We ran r²SCAN on orthorhombic CoNiB2 (Amm2) (under 4 GPa) and found that its electronic DOS in a window of about ±0.2 eV centered on the Fermi energy is 0.476 states/eV per atom, its average band velocity magnitude at EF is 3.554 10⁵ m/s, its direction-averaged ωp is 5.051 eV and its (ρλ)_avg over directions is 7.958 10⁻¹⁶ Ω m².
When cubic CaLaCoGa (F-43m) is calculated with rSCAN (remark: not the ground state), the electronic DOS in a window of about ±0.2 eV centered on the Fermi energy is 0.646 states/eV per atom, the average band velocity magnitude at EF is 3.876 10⁵ m/s, the spin polarization near EF is 2.41 % and the maximum atom-resolved spin moment is 1.709 μ_B.
We ran LDA on RuCuBi2O6 (R3) (at 6 GPa) (remark: not the ground state) and found that its electronic DOS in a window of about ±0.2 eV centered on the Fermi energy is 0.677 states/eV per atom and its maximum atom-resolved spin moment is 0.000 μ_B.
When tetragonal Y3CuNi2 (P4/mmm) is calculated with HSE, the electronic DOS in a window of about ±0.2 eV centered on the Fermi energy is 0.500 states/eV per atom.
We ran MS-B86bl on orthorhombic TiHg (Pmma) and found that its electronic DOS in a window of about ±0.2 eV centered on the Fermi energy is 0.523 states/eV per atom, its average band velocity magnitude at EF is 3.943 10⁵ m/s, its spin polarization near EF is 16.42 % and its maximum atom-resolved spin moment is 1.054 μ_B.
When tetragonal CrMoPt8 (P4/m) is calculated with AM05, the electronic DOS in a window of about ±0.2 eV centered on the Fermi energy is 1.085 states/eV per atom, the spin polarization near EF is 4.44 % and the maximum atom-resolved spin moment is 1.867 μ_B.
When tetragonal TiTa2W (P4/mmm) is calculated with MS1, the electronic DOS in a window of about ±0.2 eV centered on the Fermi energy is 1.346 states/eV per atom and the average band velocity magnitude at EF is 4.154 10⁵ m/s.
When tetragonal Sc2ZrZn (P4mm) is calculated with HSE, the electronic DOS in a window of about ±0.2 eV centered on the Fermi energy is 0.719 states/eV per atom and the average band velocity magnitude at EF is 2.473 10⁵ m/s.
We ran GGA-PBEsol on tetragonal CsF2 (I4/mmm) and found that its electronic DOS in a window of about ±0.2 eV centered on the Fermi energy is 0.460 states/eV per atom and its average band velocity magnitude at EF is 4.977 10⁵ m/s.
We ran AM05 on TaSi2C3 (P3m1) (+2% uniaxial strain along [0001], other dimensions held) and found that its electronic DOS in a window of about ±0.2 eV centered on the Fermi energy is 0.415 states/eV per atom, its ΔE vs. the undeformed cell is 6.311 meV/atom and its uniaxial stress σ (positive in tension) is 8.424 GPa.
We ran vdW-DF2 on trigonal HfTaSnSe6 (P3m1) and found that its electronic DOS in a window of about ±0.2 eV centered on the Fermi energy is 0.348 states/eV per atom.
When hexagonal Pt3Au (P-6m2) is calculated with GGA-PBEsol, the electronic DOS in a window of about ±0.2 eV centered on the Fermi energy is 1.374 states/eV per atom, the average band velocity magnitude at EF is 3.478 10⁵ m/s, the direction-averaged ωp is 6.349 eV, the intraband plasma energy for polarisation parallel to the basal plane is 7.165 eV, the c-axis Drude plasma frequency is 4.272 eV and the (ρλ)_avg over directions is 5.948 10⁻¹⁶ Ω m².
We ran AM05 on tetragonal GaAsSiO (P4/nmm) (same cell size and shape as CrAsSiO) (remark: doubtful) and found that its electronic DOS in a window of about ±0.2 eV centered on the Fermi energy is 0.467 states/eV per atom.
When CoPdAg2In (P3m1) (+0.8% biaxial strain in the (0001) plane) is calculated with PBEsol+SOC, the electronic DOS in a window of about ±0.2 eV centered on the Fermi energy is 1.032 states/eV per atom, the maximum atom-resolved spin moment is 1.864 μ_B and the max. abs. orbital moment on a single atom is 0.177 μ_B.
We ran GGA-PBEsol on tetragonal Co2NiAl (P4/mmm) and found that its electronic DOS in a window of about ±0.2 eV centered on the Fermi energy is 1.227 states/eV per atom, its average band velocity magnitude at EF is 1.833 10⁵ m/s, its spin polarization near EF is -72.71 % and its maximum atom-resolved spin moment is 1.328 μ_B.
When trigonal Co2AgAl (P3m1) (+2% strain applied along the [1-100] axis) is calculated with r²SCAN, the electronic DOS in a window of about ±0.2 eV centered on the Fermi energy is 0.448 states/eV per atom, the average band velocity magnitude at EF is 4.171 10⁵ m/s, the spin polarization near EF is -38.04 %, the maximum atom-resolved spin moment is 2.089 μ_B, the ΔE vs. the undeformed cell is 2.389 meV/atom and the uniaxial stress σ (positive in tension) is 3.079 GPa.
We ran LDA (VWN) on hexagonal HfTe2 (P63mc) and found that its electronic DOS in a window of about ±0.2 eV centered on the Fermi energy is 0.292 states/eV per atom.
We ran SOGGA on cubic YPd2Sn (Fm-3m) (under 5 GPa) and found that its electronic DOS in a window of about ±0.2 eV centered on the Fermi energy is 0.499 states/eV per atom and its average band velocity magnitude at EF is 5.007 10⁵ m/s.
When rhombohedral Ga4NP2Bi (R3m) is calculated with HSE, the electronic DOS in a window of about ±0.2 eV centered on the Fermi energy is 0.149 states/eV per atom.
When tetragonal MnInSn (I4mm) is calculated with HSE, the electronic DOS in a window of about ±0.2 eV centered on the Fermi energy is 0.393 states/eV per atom, the spin polarization near EF is -11.47 % and the maximum atom-resolved spin moment is 4.438 μ_B.
We ran MS-PBEl on orthorhombic Y2AgGe (Amm2) (same cell size and shape as Y2AgSi) and found that its electronic DOS in a window of about ±0.2 eV centered on the Fermi energy is 0.649 states/eV per atom and its average band velocity magnitude at EF is 2.829 10⁵ m/s.
We ran r²SCAN on cubic YPt5 (F-43m) and found that its electronic DOS in a window of about ±0.2 eV centered on the Fermi energy is 0.833 states/eV per atom.
When rhombohedral YZn2Al (R-3m) is calculated with optB88-vdW, the electronic DOS in a window of about ±0.2 eV centered on the Fermi energy is 0.530 states/eV per atom and the average band velocity magnitude at EF is 6.176 10⁵ m/s.
We ran r²SCAN on BaCuSnSb (Cmcm) and found that its electronic DOS in a window of about ±0.2 eV centered on the Fermi energy is 0.356 states/eV per atom.